At the SevenNet-l3i5 (machine-learned potential) level, B2 RhTi (Pm-3m) (remark: doubtful: the cell is unstable against strain in DFT) shows an elastic constant C11 of 179.2 GPa, an elastic constant C12 of 191.4 GPa and an elastic constant C44 of 59.36 GPa.

At the WC level, Pd2NiIn (#123) shows an elastic constant C11 of 213.8 GPa, an elastic constant C12 of 139.5 GPa, an elastic constant C13 of 154.5 GPa, an elastic constant C33 of 222.2 GPa, an elastic constant C44 of 88.75 GPa and a Poisson's ratio (Hill average) of 0.345.

At the GFN1-xTB (tight binding) level, InGa2BN4 (#160) (remark: doubtful: the cell is unstable against strain in DFT) shows an elastic constant C11 of -238.1 GPa, an elastic constant C12 of 499.0 GPa, an elastic constant C13 of 81.12 GPa, an elastic constant C33 of 251.2 GPa and an elastic constant C44 of 37.42 GPa.

According to MACE-MPA-0 (machine-learned potential), Sc2MnVO6 (R3) has an elastic constant C11 of 26.55 GPa, an elastic constant C12 of 376.2 GPa, an elastic constant C13 of 103.6 GPa, an elastic constant C33 of 227.7 GPa and an elastic constant C44 of 43.59 GPa.